DFT results

monoclinic NaKSeF6 [P2_1/m, no. 11]
functional: r2SCAN meta-GGA
crystallographic density Dx: 2.85 g/cm^3
E_compound − E_competing phases: 59 meV per atom
cohesive energy per atom: 3.42 eV/atom